Calculated properties

PET-OMat-S (machine-learned potential) predicts that orthorhombic BiNbTi6 [Amm2, orthorhombic] has a ΔE_f of -0.03 eV atom⁻¹.